{"formula": "beta-Sn twin boundary with twin plane (413)", "xc": "GGA-PBEsol", "remark": "not checked against measurements; a lower structure may exist; the work of separation may be too high; may depend on the cell's size", "work of separation [J m-2]": 0.94}
{"formula": "F-terminated Si dangling bond (Si2O≡Si-F) near the Al2O3/Si(001) interface", "case": "0.6 Å deep in Si, interface 2, bottom Si(001)/Al2O3 interface", "xc": "r²SCAN", "remark": "one site in one model; shallow levels aren't counted; a lower structure may be missing", "Fermi-level-independent charge state within the band gap of Si [e]": 0.00}
{"formula": "GaMe3 adsorbed on dried amorphous SiO2, with strained, exposed Si and 1.4 free OH per nm²", "case": "molecular adsorption, coverage 0.69 nm⁻²", "xc": "ωB97M-V//r²SCAN+rVV10", "remark": "the same calculation in r2SCAN+rVV10 missed its lab check; one small patch, and a learned potential made the glass; the surface is metastable, as it has a lower form; at best metastable, as a reacted form is lower in r2SCAN+rVV10", "adsorption energy, negative when adsorption is favourable [eV]": -0.76}
{"formula": "Ru(CH3C(O)CHC(CH2)O)(acac)(CO)2 adsorbed on Ru(10-11)", "case": "acac: acetylacetonate", "xc": "rev-vdW-DF2", "longest ruthenium-carbon bond length in the adsorbate [Å]": 2.09}
{"formula": "Si(100)-(2×1), with one H on each dimer atom", "case": "Si2H6 adsorbed, 1.18 nm² cell", "xc": "transition-state theory on r²SCAN+rVV10", "remark": "not checked against measurements", "log10 of the molecular desorption rate constant in s⁻¹ at 150 °C": 12.8}
{"formula": "peroxide defect formed by hole self-trapping (charge state +2) in amorphous In-Ga-Zn-O (In:Ga:Zn = 2:1:3)", "case": "on atoms within a few Å of an O site at the top of the valence band, originally bonded to Ga at 1.98 Å, Zn at 2.02 Å, In at 2.22 Å, In at 2.30 Å, Fermi level at the conduction band minimum, against the perfect film", "xc": "HSE", "remark": "a learned potential made the glass; not checked against measurements, and a related check on crystals missed; one site in one model", "energy of formation for charge state +2 [eV]": 3.47}
{"formula": "ZnInGaO4", "sg": "R3m", "case": "vacancy on O's site, ordered model, (1 Ga + 3 In)-coordinated O site, charge +2, no free-carrier scattering, 1e20 defects/cm³, 300 K, relaxation-time approximation", "xc": "PBEsol (partly with r²SCAN force constants) + T-matrix and Boltzmann transport", "remark": "the same calculation in r2SCAN missed its lab check on dopants that give free carriers; the defect's scattering is probably a little low; the real, disordered material conducts heat much less well; a lower structure may have been missed; this charge state may not be the stable one", "cut-off frequency below which phonon modes account for 50% of the lattice heat conduction [THz]": 1.4, "phonon mean free path ℓ at which the normalised accumulated κ is 50% [nm]": 230}
{"formula": "otherwise clean Ge(001)-2×1, strained by +1.5% in its plane", "case": "reaction BH2* → BH* + H* (decomposition of an adsorbed fragment; the group's H moves to a surface Ge atom that is three or more bonds from its site, and its B atom bonds to a surface Ge atom that is bonded to its site) at the two atoms of one dimer (Ge-BH2 and Ge-H), 2.64 nm² cell", "xc": "r²SCAN+rVV10", "remark": "the surface rearranged as it relaxed", "ZPE correction to E_a [eV]": -0.12, "zero-point correction to ΔE_rxn [eV]": -0.05}